First-principles data

Q: What does transition-state theory on optB88-vdW//r2SCAN+rVV10 (no better than guessing on published processes) give for the initial uptake of SiH2Cl2 with no inhibitor on Ge(100)-(2×1) surface with two H per dimer (one on each atom) versus an amorphous Al$_2$O$_3$ surface with 7.2 OH sites per nm² (partial pressure of the precursor: 10 Pa) (remark: r2SCAN+rVV10 missed its lab check on sticking probabilities; first steps on ideal surfaces, not a film's selectivity; one patch of a glass that a learned potential made; the limits are for a further step that takes 1 s or no time; the slab has a lower form; this approach missed its lab check on selectivity; uptake on Al2O3 may be too high)?
A: The lower limit of the log10 uptake rate ratio (H-terminated Ge/Al$_2$O$_3$) at 400 °C is -12.6, the lower limit of the log10 uptake rate ratio (H-terminated Ge/Al$_2$O$_3$) at 500 °C is -11.2, the lower limit of the log10 uptake rate ratio (H-terminated Ge/Al$_2$O$_3$) at 600 °C is -9.9, the upper bound on log10 of the ratio of the uptake rate on H-terminated Ge to that on Al$_2$O$_3$ at 400 °C is -10.0, the upper bound on log10 of the ratio of the uptake rate on H-terminated Ge to that on Al$_2$O$_3$ at 500 °C is -8.9 and the upper bound on log10 of the ratio of the uptake rate on H-terminated Ge to that on Al$_2$O$_3$ at 600 °C is -7.9.